Sr3GaO2 (space group P-6m2) by DFT (r2SCAN) → theoretical density 4.73 g/cm3, E_hull (compound itself excluded from the hull) 246 meV/atom, cohesive energy Ec 4.22 eV per atom, DOS at the Fermi level 0.28 per eV per atom